Calculated properties

crystal & space group & functional & result \\
\hline
As$_{2}$BiSb$_{3}$Sc$_{6}$ & C2/m, No. 12 & DFT (r2SCAN) & Bi-site V$_{zz}$ 5.79 ×10²¹ V/m²; asymmetry parameter η of the Bi EFG tensor 0.51; Bi quadrupolar coupling constant C$_{Q}$ (absolute value) 59.0 MHz; max. NQR freq. (Bi) 9.63 MHz; As-site V$_{zz}$ -1.16 ×10²¹ V/m²; asymmetry parameter η of the As EFG tensor 0.35 \\
GdO$_{8}$SmV$_{2}$ & I-4m2, No. 119 & DFT (r2SCAN) & Gd-site V$_{zz}$ 4.83 ×10²¹ V/m²; asymmetry parameter η of the Gd EFG tensor 0.00; Gd quadrupolar coupling constant C$_{Q}$ (absolute value) 148 MHz; max. NQR freq. (Gd) 74.2 MHz \\
BaF$_{6}$SrV & P-31c, No. 163 & r2SCAN+U & F-site V$_{zz}$ 3.85 ×10²¹ V/m²; asymmetry parameter η of the F EFG tensor 0.33 \\
K2LiCrH6 & P-3m1 & DFT (r2SCAN) & H-site V$_{zz}$ 0.58 ×10²¹ V/m²; asymmetry parameter η of the H EFG tensor 0.26; H quadrupolar coupling constant C$_{Q}$ (absolute value) 0.040 MHz; max. NQR freq. (H) 0.032 MHz \\